Simulation summary

Calculations on CaAu₂In (P4/mmm) with HSE yield a density of states within about 0.2 eV of the Fermi energy of 0.322 states/eV per atom, a Fermi velocity averaged over the Fermi surface of 10.30 10⁵ m/s, a Voigt–Reuss–Hill shear modulus of 23.05 GPa, a VRH-averaged elastic modulus E of 61.82 GPa, an elastic stiffness constant C11 of 97.41 GPa and an elastic stiffness constant C12 of 43.03 GPa.
With vdW-DF-cx, we obtain for full-Heusler LuPd₂Sn a density of states within about 0.2 eV of the Fermi energy of 0.442 states/eV per atom and a Fermi velocity averaged over the Fermi surface of 5.784 10⁵ m/s.
With HSE, we obtain for WRu (Pmma) a density of states within about 0.2 eV of the Fermi energy of 0.792 states/eV per atom and a Fermi velocity averaged over the Fermi surface of 4.378 10⁵ m/s.
With DFT-LDA, we obtain for Sc₃Ru₃Ge₂Si (P6̄2m) a density of states within about 0.2 eV of the Fermi energy of 0.318 states/eV per atom.